First-principles data

C9H13Cl2N3O4PtS in P-1 by r2SCAN+rVV10 -> electron effective mass 20.00 electron masses
NaEuGdH6 in P3 by r²SCAN -> electron effective mass 0.92 electron masses